Na2CaHf3O8 (R3m) by r²SCAN → electron mass m* in the basal (ab) plane 1.1 m_e, effective electron mass in the c direction 1.8 m_e
Rb3PbMn2F9 (P-3m1, #164) by r2SCAN+U → electron mass m* in the basal (ab) plane 2.0 m_e, effective electron mass in the c direction 2.1 m_e
TmAlCO (P63mc, #186) by r²SCAN → electron mass m* in the basal (ab) plane 0.35 m_e, effective electron mass in the c direction 1.5 m_e
Nd3S2Cl5 (P21/c) by r2SCAN+rVV10 → electron m* (∥ b) 1.6 m_e, effective electron mass in the c direction 2.5 m_e, effective mass of electrons normal to the (100) plane 15 m_e
Pb2OBrF (Cmme) by r²SCAN → effective mass of electrons along the crystallographic a axis 0.31 m_e, effective electron mass in the c direction 0.35 m_e, electron m* (∥ b) 0.46 m_e
Ca4MgTe5 (R-3m) by r2SCAN+rVV10 → electron mass m* in the basal (ab) plane 0.39 m_e, effective electron mass in the c direction 0.46 m_e
Mn2(CO3)3 (manganese(III) carbonate) (P1, #1) by r2SCAN+U → electron effective mass along a direction 6° from [1−11] 1.3 m_e, electron effective mass along a direction 20° from [110] 4.0 m_e, electron effective mass along a direction 23° from [011] 10 m_e
C15H9ClO2 (P-1) by r2SCAN+rVV10 → electron effective mass at 4° from the normal to the ab plane 3.0 m_e, electron effective mass along [110] 4.5 m_e, electron effective mass along a direction 5° from [1−10] 20 m_e
Ca3AlN3 (Cmcm, #63) by r²SCAN → effective mass of electrons along the crystallographic a axis 0.23 m_e, electron m* (∥ b) 0.28 m_e, effective electron mass in the c direction 0.33 m_e
C6H6KLiO7 (P-1, #2) by r2SCAN+rVV10 → conduction-band effective mass at 9° to the b direction 2.3 m_e, me* at 4° from a 4.8 m_e, electron effective mass at 5° from the normal to the ab plane 21 m_e
Zn2FeRh3O8 (R-3m, #166) by r2SCAN+U → electron mass m* in the basal (ab) plane 13 m_e, effective electron mass in the c direction 16 m_e
CaSn2F6 (C2/c, #15) by r²SCAN → effective electron mass in the c direction 1.4 m_e, effective mass of electrons normal to the (100) plane 3.7 m_e, electron m* (∥ b) 6.2 m_e
Ra2MgB6O12 (R-3, #148) by r²SCAN → electron mass m* in the basal (ab) plane 0.54 m_e, effective electron mass in the c direction 0.37 m_e
LiMnO4 (lithium permanganate) (Cmcm, #63) by r²SCAN → effective electron mass in the c direction 1.4 m_e, electron m* (∥ b) 1.5 m_e, effective mass of electrons along the crystallographic a axis 2.5 m_e
Cs3Ac(AsO4)2 (P-3m1, #164) by r²SCAN → electron mass m* in the basal (ab) plane 0.43 m_e, effective electron mass in the c direction 0.41 m_e
NaTbP4O12 (P21/c, #14) by r²SCAN → me* at 4° from a 0.54 m_e, electron effective mass at 4° from the normal to the ab plane 0.56 m_e, electron m* (∥ b) 0.57 m_e
C8H12CuN6O4 (P-1, #2) by r2SCAN+rVV10 → effective mass of electrons along the crystallographic a axis 9.7 m_e
K2ZnSi (Cmcm, #63) by r²SCAN → effective electron mass in the c direction 0.53 m_e, effective mass of electrons along the crystallographic a axis 0.79 m_e, electron m* (∥ b) 2.1 m_e
Cu2Ga2Se3S (C2, #5) by r²SCAN → me* at 10° from a 0.11 m_e, electron effective mass at 10° from the normal to the ab plane 0.12 m_e, electron m* (∥ b) 0.12 m_e
Rb2Er2HfTe6 (C2/m, #12) by r2SCAN+rVV10 → electron m* (∥ b) 0.35 m_e, me* at 7° from a 0.57 m_e, electron effective mass at 7° from the normal to the ab plane 1.7 m_e
NaClO4·2H2O (P-1) by r2SCAN+rVV10 → me* (20° from [001]) 0.56 m_e, electron effective mass along a direction 3° from [11−1] 0.57 m_e, electron effective mass along a direction 11° from [1−10] 0.63 m_e
PbNiCo3O8 (C2/m) by r2SCAN+U → me* (6° from [001]) 0.62 m_e, mn* at 6° to the bc-plane normal 0.70 m_e, electron m* (∥ b) 0.78 m_e
3R-zirconium dichloride (R3m, #160) by r2SCAN+rVV10 → electron mass m* in the basal (ab) plane 0.83 m_e, effective electron mass in the c direction 0.93 m_e
Sr2LaTaO6 (C2/m, #12) by r²SCAN → electron m* (∥ b) 0.58 m_e, me* (3° from [001]) 0.70 m_e, mn* at 3° to the bc-plane normal 3.7 m_e